First-principles data

Crystal & System & Theory & Remark & Log10 of the rate constant of the reaction from the adsorbed state in s⁻¹ (250 °C) \\
\hline
amino-functionalized HfO$_{2}$(001) (monoclinic phase, μ-NH$_{2}$ coverage 3.8/nm², μ-OH coverage 3.8/nm²) & reaction Hf(NMe2)4 → HfC8H24N4(H)* (in which the surface's O-H bond parts, with what it took from the surface in brackets; Hf(NMe2)4 = tetrakis(dimethylamido)hafnium), 10 Pa gas pressure, 1.06 nm² cell & transition-state theory on rev-vdW-DF2//r2SCAN+rVV10 & this method missed its lab check on sticking probabilities; crowded by its periodic images; the slab has a lower form; with estimated vibrations & 12.1 \\